Simulation summary

At the SevenNet-0 (machine-learned potential) level, cubic PbTiO<sub>3</sub> [No. 221] (input space group Pmmm, No. 47) shows a relative energy E<sub>rel</sub> (reference: Pm-3m structure) of 0.00 meV per atom.
According to DFT (r2SCAN), lead zirconium oxide (PbZrO<sub>3</sub>) [No. 38] has a relative energy E<sub>rel</sub> (reference: Pm-3m structure) of -47.78 meV per atom.
At the revTPSS level, PbHfO3 [P4mm] shows a relative energy E<sub>rel</sub> (reference: Pm-3m structure) of -26.81 meV per atom.
At the DFT (r2SCAN) level, strontium tin oxide (SrSnO<sub>3</sub>) [No. 74] shows a relative energy E<sub>rel</sub> (reference: Pm-3m structure) of -30.96 meV per atom.